PBEsol on HSE06 geometries run on magnesium oxide [Fm-3m, cubic], Li_{Mg}-Li_{Mg} complex, charge -1, spin 1/2, about C2v symmetry, nucleus: Mg with 6 O at 2.04 to 2.13 Å, 2.1 Å from the atom with the most spin, mean of 2 alike (remark: HSE06, which gave the structure, may spread the hole too far; the sign means little, as η is near 1) finished: magnesium-25 quadrupole coupling constant eQV_zz/h = 0.01 MHz